| Compound | Case | Functional | Remark | Result |
|---|---|---|---|---|
| α-quartz SiO2(10-10) with 7.6 vicinal silanols per nm² | etch step (*O)3Si(OH) + HCl(g) → (*O)3SiCl + H2O(g) (HCl replacing OH), 1.31 nm² cell | transition-state theory on r2SCAN+rVV10 | this method missed its lab check on barriers | log10 of the reaction rate per free site in s⁻¹ from the gas phase at 1 Torr and 25 °C -16.1; log10 of the reaction rate per free site in s⁻¹ from the gas phase at 1 Torr and 250 °C -8.4; log10 of the reaction rate per free site in s⁻¹ from the gas phase at 1 Torr and 600 °C -4.2; base-10 logarithm of the first-order rate constant in s⁻¹ for reaction of the adsorbed reactant at 25 °C -12.4; base-10 logarithm of the first-order rate constant in s⁻¹ for reaction of the adsorbed reactant at 250 °C -2.0; base-10 logarithm of the first-order rate constant in s⁻¹ for reaction of the adsorbed reactant at 600 °C 3.6 |
| (111) surface of silicon with one H atop every top-layer Si atom | etch step (*Si)3SiH + NH3(g) → (*Si)2SiH(NH2) + *SiH (NH3 breaking the Si-Si back bond), 1.15 nm^2 surface supercell | transition-state theory on ωB97M-V//r2SCAN+rVV10 | r2SCAN+rVV10 missed its lab check on barriers | log10 of the reaction rate per free site (s⁻¹) from the gas at 1 Torr and 25 °C -26.8; log10 of the reaction rate per free site (s⁻¹) from the gas at 1 Torr and 250 °C -14.3; log10 of the reaction rate per free site (s⁻¹) from the gas at 1 Torr and 600 °C -7.4; log10 of the first-order rate constant in s⁻¹ for reaction of the adsorbed reactant at 25 °C -20.2 |
| clean Si(001)-2x1 | reaction GeH4(g) → GeH3* + H* (dissociative adsorption) at neighbouring atoms of two dimers in one row (bare Ge and bare Ge), periodic surface cell, 2.36 nm² | transition-state theory on rev-vdW-DF2//r2SCAN+rVV10 | r2SCAN+rVV10 missed its lab check on barriers; a state with two lone dangling bonds may have a lower, spin-polarized form | log10 of the reaction rate per free site in s⁻¹ from the gas at 1 Torr and 400 °C 1.0; log10 of the reaction rate per free site in s⁻¹ from the gas at 1 Torr and 600 °C 1.5; log10 of the reaction rate per free site in s⁻¹ from the gas at 1 Torr and 800 °C 1.9; log10 of the reaction rate per free site in s⁻¹ from the gas at 1 Torr and 1000 °C 2.1; log₁₀ of the first-order rate constant for reaction from the adsorbed state, in s⁻¹, at 400 °C 7.9; log₁₀ of the first-order rate constant for reaction from the adsorbed state, in s⁻¹, at 600 °C 8.8 |